Relaxed structures from a DFT study of Sb on P's site at the P core of the 30° Shockley partial in InP (F-43m)

They can include metastable forms and reference structures, such as a clean host or a free molecule. Learned potentials proposed many of the starting structures, and made any amorphous part.

The defect in the dipole's cell (In288P287Sb, charge +2), relaxed in r2SCAN:
576
Lattice="22.3452 -20.4671 0.9988 21.172 20.4671 -0.9253 0 0 16.707" pbc="T T T"
P 13.007 9.785 -0.399
In 27.544 7.228 -0.252
P 27.513 9.777 -0.256
In 15.435 10.624 -0.273
In 29.909 10.636 -0.34
P 15.465 13.191 -0.254
P 17.9 6.389 -0.223
P 25.145 6.374 -0.187
In 20.316 7.228 -0.187
P 20.284 9.782 -0.208
In 22.696 10.625 -0.203
P 22.693 13.179 -0.169
In 17.891 14.036 -0.176
In 25.098 14.023 -0.204
P 22.814 2.968 -0.097
In 25.211 3.823 -0.124
P 17.96 16.599 -0.086
P 25.115 16.574 -0.125
In 20.388 17.467 -0.065
In 15.861 0.439 0.039
In 22.948 0.418 0.044
P 13.522 -0.482 0.142
In 20.704 -2.981 0.178
In 28.001 -2.994 0.25
In 13.548 -3.036 0.288
P 30.526 -7.232 0.4
P 32.966 -3.754 0.376
In 11.18 -6.584 0.47
In 32.944 -6.347 0.49
P 11.233 -4.074 0.47
P 8.739 -7.293 0.616
In 6.336 -3.052 0.71
In 35.417 -3.021 0.807
P 6.363 -0.496 0.808
In 4.051 0.462 0.978
P 42.945 -0.44 1.097
P 35.72 -0.456 1.179
In 40.558 0.432 1.163
P 4.363 3.002 1.218
In 6.782 3.879 1.173
P 6.907 6.424 1.397
In 35.991 3.937 1.469
P 35.98 6.466 1.539
P 9.994 -0.682 1.6
In 33.555 0.676 1.586
In 9.363 7.196 1.622
P 11.95 2.931 1.712
P 33.57 3.157 1.695
In 31.147 7.286 1.713
P 31.137 9.825 1.734
In 11.795 10.661 1.67
In 14.351 3.827 1.838
P 14.258 6.387 1.772
P 28.762 6.4 1.837
P 16.659 9.791 1.826
In 26.31 10.627 1.839
In 28.795 3.853 1.881
P 21.526 6.379 1.91
In 16.679 7.232 1.856
In 23.933 7.226 1.899
P 23.904 9.779 1.883
In 19.079 10.632 1.88
P 19.093 13.191 1.913
P 26.305 13.179 1.87
In 21.509 14.042 1.93
P 19.191 2.977 1.963
P 26.421 2.969 1.972
In 21.598 3.826 1.979
P 21.566 16.601 2.018
In 23.979 17.465 1.991
P 24.191 -0.439 2.131
P 31.391 -0.433 2.099
In 12.239 0.414 2.142
In 19.349 0.429 2.143
In 26.585 0.42 2.107
In 21.943 -16.613 2.242
P 16.95 -0.425 2.19
P 19.53 -17.478 2.284
P 22.007 -14.056 2.33
In 24.426 -13.206 2.337
In 21.998 -6.387 2.343
P 21.934 -3.832 2.27
In 17.102 -2.977 2.301
In 24.344 -2.991 2.283
In 17.221 -13.172 2.383
P 17.207 -10.625 2.419
P 24.448 -10.646 2.373
In 19.618 -9.783 2.372
In 26.868 -9.8 2.423
P 19.587 -7.23 2.357
P 26.862 -7.236 2.394
In 14.753 -6.4 2.442
P 14.708 -3.845 2.405
P 29.252 -3.828 2.373
In 31.681 -2.994 2.428
In 29.285 -6.399 2.47
In 9.973 -3.137 2.456
P 31.727 -10.691 2.57
In 12.378 -9.815 2.559
P 12.358 -7.27 2.601
P 34.16 -7.225 2.607
In 7.532 -6.437 2.71
In 36.596 -6.416 2.823
P 7.555 -3.888 2.767
In 7.796 0.246 2.757
P 36.647 -3.843 2.907
In 39.096 -3.011 3.001
P 2.971 -0.44 3.093
In 0.586 0.437 3.15
P 39.298 -0.448 3.22
In 36.944 0.481 3.294
Sb 8.176 2.924 3.4
P 37.105 3.021 3.551
P 10.626 6.357 3.742
In 34.783 7.276 3.653
In 10.808 3.791 3.803
In 32.324 3.949 3.803
P 32.364 6.473 3.794
In 13.035 7.247 3.844
P 13.021 9.813 3.78
In 29.924 10.66 3.828
In 27.545 7.246 3.926
P 27.524 9.796 3.92
In 15.445 10.648 3.904
P 15.46 13.213 3.925
P 15.543 2.976 3.984
P 29.991 3.004 3.986
In 17.966 3.82 4.038
P 17.894 6.377 3.958
P 25.149 6.382 3.987
In 20.31 7.223 3.993
P 20.287 9.78 3.971
In 22.699 10.629 3.976
P 22.71 13.186 4.008
In 17.888 14.044 4
In 25.119 14.037 3.973
P 22.816 2.971 4.075
In 25.209 3.831 4.051
P 17.942 16.605 4.09
P 25.173 16.595 4.055
In 20.368 17.464 4.112
P 27.783 -0.452 4.222
P 20.585 -0.436 4.216
In 15.664 0.43 4.241
In 22.974 0.422 4.203
In 30.138 0.47 4.162
P 23.129 -17.474 4.328
In 25.554 -16.611 4.342
In 18.353 -16.601 4.382
P 25.625 -14.056 4.433
In 20.809 -13.196 4.424
P 23.212 -7.237 4.439
In 18.378 -6.391 4.448
P 18.319 -3.838 4.381
P 25.573 -3.838 4.39
In 20.72 -2.987 4.352
In 27.992 -3.005 4.437
P 13.223 -0.434 4.364
P 18.394 -14.047 4.464
In 28.049 -13.214 4.499
P 20.816 -10.639 4.459
P 28.087 -10.649 4.522
In 16.004 -9.793 4.519
In 23.233 -9.795 4.458
P 15.975 -7.245 4.513
In 25.629 -6.398 4.47
In 13.475 -2.985 4.471
P 13.603 -10.656 4.614
In 30.515 -9.812 4.638
P 30.524 -7.234 4.581
P 32.97 -3.766 4.577
In 11.116 -6.363 4.664
In 32.946 -6.361 4.676
P 11.06 -3.775 4.678
P 8.734 -7.26 4.789
In 6.416 -3.038 4.915
In 35.419 -3.008 4.997
P 6.71 -0.491 5
In 4.287 0.421 5.137
P 42.861 -0.442 5.27
In 40.478 0.437 5.337
P 35.695 -0.44 5.363
P 4.397 2.98 5.441
In 6.797 3.883 5.618
P 6.919 6.429 5.614
In 35.982 3.931 5.675
P 35.977 6.463 5.736
In 9.372 7.204 5.801
In 33.534 0.676 5.88
P 33.558 3.159 5.89
In 31.139 7.295 5.892
P 31.133 9.832 5.902
In 11.797 10.664 5.851
P 11.916 2.903 5.99
P 14.248 6.373 5.956
P 28.754 6.405 6.011
In 16.672 7.225 6.035
P 16.656 9.787 5.999
In 26.309 10.621 6.018
P 19.199 2.977 6.139
P 26.406 2.968 6.146
In 14.332 3.81 6.069
In 28.777 3.86 6.077
P 21.53 6.377 6.086
In 23.937 7.223 6.077
P 23.904 9.776 6.061
In 19.077 10.63 6.056
P 19.095 13.19 6.084
P 26.3 13.172 6.054
In 21.51 14.043 6.101
In 21.606 3.824 6.157
P 21.567 16.602 6.182
In 23.978 17.474 6.152
P 16.972 -0.435 6.286
P 24.157 -0.446 6.311
P 31.362 -0.447 6.281
In 19.366 0.427 6.278
In 26.541 0.418 6.287
In 21.926 -16.611 6.419
P 19.509 -17.477 6.462
P 21.999 -14.055 6.507
In 24.416 -13.199 6.521
P 24.443 -10.642 6.55
P 19.582 -7.233 6.541
In 21.994 -6.392 6.523
P 14.711 -3.854 6.53
P 21.927 -3.837 6.454
In 17.103 -2.986 6.456
In 24.336 -2.996 6.463
In 17.217 -13.174 6.568
P 17.204 -10.627 6.605
In 19.615 -9.786 6.553
In 26.865 -9.801 6.601
P 26.858 -7.239 6.57
In 14.759 -6.407 6.599
P 29.243 -3.833 6.557
In 31.672 -3.005 6.627
In 12.123 0.4 6.565
P 31.729 -10.685 6.746
In 12.377 -9.821 6.694
P 12.363 -7.277 6.69
In 29.281 -6.403 6.653
P 34.161 -7.225 6.793
In 7.532 -6.464 6.904
In 9.927 -3.1 6.903
In 36.592 -6.399 7.008
P 7.534 -3.922 6.998
P 36.635 -3.827 7.102
In 39.086 -3.005 7.184
P 2.984 -0.43 7.183
In 7.68 0.441 7.21
In 0.591 0.435 7.264
P 39.27 -0.444 7.412
In 36.899 0.463 7.542
P 8.089 2.957 7.633
P 9.937 -0.624 7.727
P 37.094 3.01 7.747
In 34.766 7.301 7.842
P 10.579 6.326 7.921
In 10.562 3.75 7.964
In 32.32 3.954 8.009
P 32.351 6.485 7.966
In 13.004 7.213 8.021
P 13.008 9.788 7.958
In 29.913 10.634 8.008
P 17.904 6.391 8.135
In 27.543 7.229 8.114
P 20.288 9.785 8.148
P 27.515 9.778 8.1
In 15.434 10.632 8.077
P 15.463 13.199 8.094
P 15.587 2.977 8.173
P 29.981 3.002 8.154
In 17.992 3.84 8.218
In 25.211 3.821 8.24
P 25.145 6.373 8.167
In 20.32 7.23 8.17
In 22.701 10.629 8.153
P 22.7 13.184 8.185
In 17.89 14.039 8.173
In 25.106 14.033 8.151
P 25.128 16.587 8.231
In 30.096 0.462 8.328
P 22.813 2.967 8.259
P 17.957 16.6 8.258
In 20.383 17.468 8.284
P 27.74 -0.453 8.379
P 20.543 -0.431 8.402
In 15.87 0.44 8.397
In 22.946 0.415 8.391
P 23.107 -17.477 8.503
In 25.523 -16.613 8.518
In 20.703 -2.983 8.529
P 13.531 -0.481 8.499
In 18.334 -16.607 8.566
P 18.391 -14.053 8.644
P 25.625 -14.055 8.605
In 20.803 -13.2 8.604
P 20.816 -10.645 8.636
In 23.23 -9.798 8.637
P 23.21 -7.242 8.616
In 18.366 -6.384 8.626
In 25.625 -6.401 8.647
P 18.297 -3.83 8.559
P 25.566 -3.845 8.566
In 13.553 -3.035 8.645
In 27.98 -2.999 8.618
In 28.046 -13.193 8.693
P 28.082 -10.635 8.707
In 15.989 -9.784 8.699
P 15.958 -7.232 8.694
P 13.578 -10.619 8.792
In 30.515 -9.812 8.817
P 30.524 -7.236 8.76
In 11.179 -6.565 8.829
P 11.229 -4.051 8.834
P 32.975 -3.763 8.761
In 32.945 -6.35 8.857
P 8.744 -7.294 8.97
In 6.345 -3.011 9.082
In 35.416 -2.934 9.191
P 6.388 -0.448 9.207
In 4.056 0.467 9.336
P 42.93 -0.439 9.432
In 40.538 0.429 9.489
P 35.587 -0.387 9.571
P 4.399 3.002 9.599
In 6.854 3.831 9.69
P 6.916 6.391 9.783
In 35.922 3.902 9.861
P 35.972 6.444 9.903
P 9.974 -0.637 9.972
In 9.356 7.2 9.983
In 11.794 10.659 10.029
P 11.898 2.921 10.088
P 33.519 3.13 10.051
P 14.248 6.381 10.127
In 31.14 7.299 10.071
P 31.136 9.836 10.084
In 14.308 3.824 10.213
P 28.763 6.39 10.193
In 16.672 7.228 10.21
P 16.654 9.787 10.175
P 23.907 9.78 10.239
In 19.075 10.631 10.233
In 26.312 10.629 10.196
P 26.306 13.182 10.226
P 19.199 2.975 10.326
P 26.426 2.967 10.331
In 21.606 3.824 10.341
In 28.813 3.837 10.277
P 21.53 6.378 10.266
In 23.938 7.225 10.257
P 19.091 13.19 10.263
In 21.507 14.042 10.281
In 23.975 17.467 10.343
P 31.258 -0.461 10.389
P 21.563 16.601 10.367
P 16.959 -0.427 10.547
P 24.168 -0.444 10.486
In 12.244 0.408 10.496
In 19.359 0.427 10.5
In 26.557 0.416 10.47
P 19.51 -17.483 10.638
In 21.918 -16.615 10.601
P 21.925 -3.838 10.623
In 24.334 -2.994 10.637
P 21.998 -14.059 10.685
In 17.205 -13.181 10.743
In 24.415 -13.207 10.697
P 24.438 -10.649 10.729
In 19.612 -9.788 10.725
P 19.582 -7.235 10.71
In 21.992 -6.391 10.696
P 29.225 -3.848 10.731
In 17.107 -2.979 10.655
In 33.497 0.665 10.684
P 17.202 -10.632 10.773
In 26.855 -9.798 10.784
P 26.847 -7.241 10.75
In 14.757 -6.4 10.796
In 29.27 -6.409 10.828
P 14.714 -3.846 10.758
In 9.962 -3.104 10.815
In 31.638 -2.97 10.776
P 31.725 -10.69 10.926
In 12.378 -9.812 10.914
P 12.362 -7.267 10.952
P 34.162 -7.229 10.968
In 7.535 -6.44 11.062
P 7.56 -3.889 11.119
In 7.817 0.424 11.14
In 36.595 -6.408 11.173
P 36.656 -3.842 11.254
In 39.104 -3.013 11.353
P 2.963 -0.441 11.439
In 0.577 0.436 11.489
P 39.353 -0.461 11.562
In 36.972 0.384 11.646
P 8.14 2.919 11.735
P 37.09 2.961 11.904
In 34.777 7.28 12.008
In 10.596 3.719 12.116
P 10.583 6.304 12.092
P 13.006 9.78 12.134
In 32.377 3.994 12.173
P 32.351 6.516 12.153
In 13 7.205 12.197
In 29.926 10.657 12.184
P 15.532 2.969 12.335
P 30.042 2.968 12.341
P 17.89 6.376 12.311
P 25.156 6.379 12.343
In 20.309 7.223 12.346
In 27.554 7.24 12.283
P 20.286 9.782 12.323
P 27.527 9.792 12.275
In 15.431 10.627 12.254
In 22.699 10.633 12.328
P 15.457 13.193 12.269
In 25.123 14.05 12.327
P 22.828 2.97 12.434
In 17.957 3.818 12.391
In 25.222 3.825 12.413
P 22.713 13.193 12.361
In 17.882 14.033 12.353
P 17.944 16.593 12.443
P 25.185 16.611 12.405
In 30.124 0.395 12.521
In 20.366 17.459 12.464
P 27.742 -0.454 12.585
P 20.592 -0.437 12.578
In 15.666 0.424 12.594
In 22.982 0.42 12.571
P 23.12 -17.475 12.677
In 18.309 -16.617 12.732
In 25.543 -16.613 12.689
P 18.322 -3.839 12.736
P 25.559 -3.841 12.744
In 20.722 -2.988 12.708
P 13.227 -0.438 12.719
P 18.387 -14.059 12.816
P 25.623 -14.055 12.786
In 20.796 -13.2 12.777
P 20.809 -10.643 12.813
In 23.223 -9.795 12.812
P 23.204 -7.238 12.793
In 18.381 -6.391 12.802
In 25.619 -6.395 12.824
In 13.479 -2.988 12.824
In 27.974 -3 12.791
In 28.048 -13.206 12.859
P 28.085 -10.643 12.876
In 16.007 -9.791 12.873
P 15.979 -7.244 12.868
P 30.53 -7.229 12.932
P 32.987 -3.738 12.911
P 13.608 -10.652 12.965
In 30.515 -9.805 12.993
In 11.117 -6.362 13.012
In 32.947 -6.329 13.023
P 11.062 -3.774 13.022
P 8.737 -7.263 13.14
In 6.431 -3.006 13.248
P 6.727 -0.446 13.332
In 35.455 -2.985 13.351
In 4.282 0.425 13.479
In 33.599 0.657 13.492
P 42.882 -0.448 13.621
In 40.506 0.432 13.683
P 35.842 -0.476 13.783
P 4.435 2.98 13.758
In 6.877 3.815 13.794
P 6.925 6.38 13.938
In 35.959 3.914 14.006
P 35.985 6.454 14.081
In 9.359 7.198 14.146
P 33.578 3.105 14.225
In 11.793 10.661 14.2
P 11.844 2.882 14.296
P 14.232 6.356 14.307
In 31.138 7.304 14.255
P 31.133 9.84 14.265
In 14.277 3.791 14.397
In 28.817 3.837 14.403
P 21.53 6.377 14.438
P 28.763 6.391 14.366
In 16.659 7.214 14.385
In 23.937 7.223 14.427
P 16.648 9.776 14.352
P 23.902 9.776 14.413
In 19.07 10.624 14.408
In 26.308 10.62 14.369
P 19.091 13.185 14.439
P 26.297 13.171 14.406
P 19.203 2.975 14.486
P 26.43 2.969 14.508
In 21.608 3.824 14.507
In 21.506 14.041 14.453
P 21.565 16.6 14.536
In 23.977 17.474 14.501
P 16.974 -0.437 14.641
P 31.496 -0.377 14.6
In 19.367 0.426 14.635
P 24.172 -0.441 14.684
In 26.561 0.419 14.663
P 19.505 -17.479 14.803
In 21.914 -16.609 14.763
P 21.929 -3.835 14.812
In 17.104 -2.987 14.81
In 24.338 -2.992 14.821
P 21.997 -14.053 14.857
In 17.217 -13.175 14.917
In 24.412 -13.193 14.867
P 24.442 -10.636 14.9
In 19.616 -9.784 14.908
In 26.861 -9.785 14.948
P 19.584 -7.231 14.897
P 26.861 -7.225 14.92
In 21.995 -6.389 14.88
P 14.713 -3.855 14.884
P 29.259 -3.82 14.896
In 31.673 -2.917 14.93
In 12.108 0.393 14.914
P 17.207 -10.627 14.959
In 12.379 -9.821 15.043
P 12.365 -7.28 15.037
In 14.761 -6.408 14.953
In 29.287 -6.387 14.997
P 31.726 -10.691 15.098
P 34.16 -7.226 15.137
In 7.529 -6.469 15.249
In 9.929 -3.122 15.248
P 7.531 -3.927 15.329
In 36.598 -6.426 15.357
P 36.661 -3.863 15.443
In 39.101 -3.009 15.54
P 2.984 -0.43 15.531
In 0.591 0.436 15.619
In 7.687 0.437 15.561
P 39.353 -0.456 15.784
In 36.998 0.464 15.844
P 8.092 2.96 15.887
P 9.935 -0.654 16.069
P 37.119 3.009 16.078
In 34.773 7.306 16.172
In 10.562 3.745 16.312
In 32.359 3.941 16.288
P 10.578 6.321 16.266
P 32.365 6.476 16.322
In 13.002 7.21 16.375
P 15.584 2.973 16.491
P 30.016 3.005 16.512
In 30.191 0.462 16.629
In 17.988 3.838 16.554
P 27.819 -0.441 16.748
P 23.112 -17.475 16.836
In 25.53 -16.611 16.829
P 20.545 -0.429 16.76
In 18.353 -16.604 16.914
P 25.625 -14.053 16.945
P 18.298 -3.827 16.916
P 25.582 -3.834 16.92
P 18.4 -14.05 16.994
In 20.81 -13.195 16.956
In 28.047 -13.191 17.006
P 20.822 -10.64 16.991
P 28.083 -10.631 17.04
In 15.991 -9.782 17.049
In 23.236 -9.792 16.991
P 15.958 -7.23 17.049
P 23.218 -7.235 16.97
In 18.366 -6.382 16.981
In 25.634 -6.393 17
P 13.579 -10.615 17.144
In 30.516 -9.81 17.167
